Compound, Symmetry, Case, Theory, Result, lab value
zirconium orthosilicate, F4̄3m, cell parameters taken from GeSiO₄, rSCAN, calculated VBM–CBM gap 5.51 eV, unstrained ZrSiO4 (amorphous): band gap 6.0 eV
Sn₂GeTe₃, P3̄m1, "biaxial ε_∥ = +1%, (112̄0) plane", DFT (PBEsol), lattice parameter a 4.348 Å; c-axis lattice parameter 10.95 Å; theoretical density 6.471 g/cm^3; average nearest-neighbor distance 3.061 Å; shortest Ge–neighbor distance in the first coordination shell 2.986 Å; distance from Ge to its farthest first-shell neighbor 3.011 Å, -
WMo3Te8, Pm, +1% biaxial strain in the (001) plane, PBE+D3(BJ), calculated VBM–CBM gap 0.00 eV, -
WIrO₄, Cmmm, -1.6% [010] uniaxial strain, revTPSS, DOS near E_F (about ±0.2 eV) 0.269 states/eV per atom, -